First-principles data

Q: What does HSE06 hybrid DFT give for neptunium(IV) chloride (NpCl4) in I41/amd?
A: The computed band gap is 2.60 eV.

Task: estimate the r2SCAN+rVV10 result for C8H11N7O5 in P-1.
Answer: electron density of states mass 12 m_e, effective density of conduction states at 300 K 1.1e+21 per cm³, distance to the next conduction band 0.02 eV, hole mass 38 m_e, hole density of states mass 15 m_e and effective density of valence states at 300 K 1.5e+21 per cm³

Task: estimate the r2SCAN+rVV10 shifted to the HSE06 gap result for K4Nb2S11 in Pca21.
Answer: refractive index at long wavelengths 2.31, electronic permittivity 5.34, refractive index at 589 nm 2.53, birefringence at long wavelengths 0.073, birefringence at 589 nm 0.097 and onset of direct absorption at 1 per μm 2.39 eV

Task: estimate the r2SCAN meta-GGA result for BGa2Pt6 in Fm-3m.
Answer: mean Bader charge (Pt) -0.40 e, mean Bader charge (Ga) 0.93 e and mean Bader charge (B) 0.57 e

Task: estimate the r2SCAN meta-GGA result for AuHf5Rh6 in Immm.
Answer: nearest neighbours (Hf–Rh) 2.69 Å and nearest neighbours (Rh–Au) 2.93 Å

Task: estimate the r2SCAN meta-GGA result for AuIn in Cmcm.
Answer: unscreened plasma energy of free electrons 7.70 eV, least unscreened plasma energy over polarisations 7.28 eV, lowest plasmon 11.15 eV, plasmonic quality −ε1/ε2 at 633 nm 1.0, sunlight absorbed by an opaque piece 20 % and daylight through a 10 nm film 16 %

Task: estimate the r2SCAN meta-GGA result for ordered Ba0.5Ca0.5ZrO3 in Imm2.
Answer: mean electron mass 1.00 electron masses

Task: estimate the r2SCAN shifted to the HSE06 gap result for AmO6RhSr3 in R-3c.
Answer: refractive index at long wavelengths 2.05, electronic permittivity 4.19, refractive index at 589 nm 2.09, birefringence at long wavelengths 0.161, birefringence at 589 nm 0.186 and Abbe number 30

Q: What does r2SCAN with spin–orbit coupling give for ordered Rb1.5K0.5Te in P-4m2?
A: The valence spin splitting is 0.00 meV and the conduction spin splitting is 0.00 meV.

Task: estimate the r2SCAN meta-GGA result for F5Na2Sc in Cmcm.
Answer: mean Bader basin volume (Na) 8.7 Å³, mean Bader basin volume (Sc) 8.2 Å³ and mean Bader basin volume (F) 17.7 Å³

Task: estimate the r2SCAN meta-GGA result for CrS6ScY2 in P21/c.
Answer: volume 20.1 Å³ per atom

Task: estimate the r2SCAN meta-GGA result for Sc3Bi in I4/mmm (remark: metallic, and in good metals electrons carry most of the heat).
Answer: bulk over shear modulus 1.65, longitudinal sound speed 4.41 km/s, transverse sound speed 2.56 km/s, mean sound speed 2.84 km/s, Debye temperature 293 K and minimum lattice thermal conductivity 0.64 W/(m K)